formula & symmetry & functional & remark & bulk modulus [GPa] \\
\hline
monoclinic W2MoTa3B6 & #5 & PET-OMat-S (machine-learned potential) & - & 295 \\
monoclinic Sc4CO & #10 & DFT-PBEsol & - & 94 \\
cubic NiAg & #221 & PET-OMat-S (machine-learned potential) & - & 132 \\
cubic AlRuSr2O6 & #225 & MACE-MPA-0 (machine-learned potential) & not the ground state & 157 \\
LiNiH3 & Pm-3m & DFT-HSE06 & - & 98 \\
hexagonal Ti4C2PS & #187 & DFT-PBEsol & - & 198 \\
cubic Mg3SrGe2 & #224 & DFT-r2SCAN & - & 43 \\
HgZn5S4Se2 & P3m1 & DFT-PBEsol & - & 70 \\
orthorhombic Si6Sn2CGe3 & #42 & DFT-PBEsol & - & 75 \\
tetragonal In2Pd3 & #139 & DFT-PBEsol & - & 147 \\
rhombohedral ZnCd2BeSe4 & #160 & DFT-PBEsol & - & 58 \\
tetragonal BiZrY & #139 & PET-OMAD-S (machine-learned potential) & - & 74 \\
tetragonal Co4TiGe3 & #139 & DFT-PBEsol & - & 182 \\
monoclinic Sb2OSe2 & #12 & rVV10 & - & 29 \\
monoclinic BeCd2MgSe4 & #6 & DFT-PBEsol & - & 54 \\
In4GaP5 & I-4 & MACE-MPA-0 (machine-learned potential) & - & 71 \\
rhombohedral InCuGe2O6 & #146 & DFT-PBEsol & - & 169 \\
RaMg2TeS2 & Immm & PET-MAD-S 1.6 (machine-learned potential) & - & 46 \\
hexagonal Cu3Au2Ba & #191 & PET-OMat-S (machine-learned potential) & - & 79 \\
Ba3MoO6 & C2/m & SevenNet-l3i5 (machine-learned potential) & - & 87 \\
trigonal IrSrNaH6 & #156 & PET-MAD-S 1.6 (machine-learned potential) & - & 29 \\
ZrAuAl2 & P4/mmm & DFT-HSE06 & - & 125 \\
rhombohedral ZnCd3HgTe5 & #160 & DFT-PBEsol & - & 43 \\
cubic PdMn2Cr & #225 & MACE-MPA-0 (machine-learned potential) & doubtful: the cell is unstable against strain in DFT & 135 \\
orthorhombic CoNbTa & #69 & SevenNet-l3i5 (machine-learned potential) & - & 216 \\
orthorhombic Cd7S3Te4 & #44 & MACE-MPA-0 (machine-learned potential) & - & 39 \\
trigonal ScKS2 & #164 & PET-MAD-S 1.6+D3(BJ) (machine-learned potential) & - & 52 \\
tetragonal Zn2PdCoN & #123 & DFT-PBEsol & - & 164 \\
tetragonal RuNi5Nb4Ti2 & #107 & PET-OMat-S (machine-learned potential) & - & 178 \\
CaInGe & P3m1 & DFT-PBEsol & - & 44 \\
PtNi4Al5 & P4/mmm & PET-OMat-S (machine-learned potential) & - & 163 \\
In5P3As2 & Imm2 & PET-OMAD-S (machine-learned potential) & - & 60 \\